Task: estimate the r2SCAN result for V2GaN [P63/mmc].
Answer: largest spin moment within a sphere 0.81 μB

Q: What does r2SCAN give for Y5ScAl6 [Immm, orthorhombic]?
A: The mean Bader charge (Y) is 1.32 e, the mean Bader charge (Sc) is 1.32 e and the mean Bader charge (Al) is -1.32 e.